Simulation summary

formula & space group & system & functional & remark & highest Γ-point phonon frequency [cm^-1] \\
\hline
AcSCl & F-43m, cubic & +1% (111) biaxial strain & r2SCAN & without LO-TO splitting & 220 \\